FeCuK₂F₆ [P4/mmm, #123] by PBE -> magnetization M 0.46 μB/atom